With r2SCAN+SOC, we obtain for TiMoPt2Al4 (Pmmm) a computed energy gap of 0.0 eV.
Calculations on BiInTe₂ (#166) with PET-OMAD-S (machine-learned potential) yield a polycrystalline shear modulus in the Voigt-Reuss-Hill approximation of 17.44 GPa, an isotropic Young's modulus in the Voigt–Reuss–Hill (VRH) scheme of 45.18 GPa, a second-order elastic constant C11 of 62.75 GPa, a second-order elastic constant C12 of 20.10 GPa, a second-order elastic constant C13 of 31.32 GPa and a second-order elastic constant C33 of 41.84 GPa.
With PBEsol, we obtain for Ba₂GaBiO₆ (#225) (remark: without LO-TO splitting) a highest Γ-point phonon frequency of 656 cm⁻¹.
With PBEsol, we obtain for GaTaSe₄ (#13) a volume of 24 Å³/atom.
With r2SCAN, we obtain for Zr₂PdN (#194) a volume of 16 Å³/atom.
With PBEsol, we obtain for Cu₂SiS₂Se (#44) an E_form of -0.4 eV/atom.
With MS-B86bl, we obtain for Ni₂CuAl (#47) a volume of 11 Å³/atom.
Calculations on Mg5Zn2O7 (I4/mmm) (at 5 GPa) with HSE06 yield a computed Eg^dir of 5.535 eV.
Calculations on BeZnB (#216) with r2SCAN yield an average DOS within approximately ±0.2 eV of the Fermi level of 0.256 states/eV per atom, a mean carrier speed at the Fermi energy of 10.40 10⁵ m/s, a directionally averaged bare plasma frequency of 8.740 eV and a product of resistivity and electron mean free path, averaged over directions of 6.977 10⁻¹⁶ Ω m².
Calculations on ZrCuAl5 (P4/mmm) with HSE06 yield an average DOS within approximately ±0.2 eV of the Fermi level of 0.423 states/eV per atom.
Calculations on Ra2SrHf2O7 (I4/mmm) with PBEsol (remark: doubtful: two programs disagree under PBEsol) yield a reciprocal of the direction-averaged inverse hole effective mass of 1.324 m_0.
Calculations on Y2AgSn (Fm-3m) with PBEsol yield a volume of 24 Å³/atom.
Calculations on Mg₄RhAg (#123) with PET-OMAD-S (machine-learned potential) yield a bulk elastic modulus of 62 GPa.
Calculations on Nb2GaC MAX phase (P63/mmc) with PET-OMAD-S (machine-learned potential) yield an E_form of -0.6 eV/atom.
With r2SCAN, we obtain for MgZnSn2As4 (Pc) a computed energy gap of 0.7 eV.
Calculations on Ti₃Rh (#63) with PBEsol yield a wavenumber of the lowest-lying optical phonon at the Brillouin zone centre (negative if imaginary) of 137.7 cm⁻¹, an electron-phonon coupling constant λ of 0.531 and an average distance an electron travels between collisions at 300 K of 3.465 nm.
With HISS, we obtain for Fe₅Ni (#123) (under uniaxial strain of -1.5% in the [001] direction) (remark: not the ground state) a computed energy gap of 0.0 eV.
Calculations on NbS₂ (#166) with r2SCAN+D3(BJ) yield an average DOS within approximately ±0.4 eV of the Fermi level of 0.512 states/eV per atom.
Calculations on HfPdAgCd (F-43m) with rMS-RPBEl yield a volume of 18 Å³/atom.
Calculations on Ca₂RhAgGa (#44) with r2SCAN (remark: without LO-TO splitting) yield a highest Γ-point phonon frequency of 233 cm⁻¹.
Calculations on ZrTaRu₂ (#123) with optB86b-vdW yield an E_form of -0.5 eV/atom.
With MACE-MPA-0 (machine-learned potential), we obtain for Ta₄GaSi (#97) a volume of 17 Å³/atom.
Calculations on Ba₃LaO₄ (#12) with HISS yield an elastic-constant Debye temperature TD of 327.2 K.
Calculations on Ti₅In (#189) with r2SCAN yield a volume of 18 Å³/atom.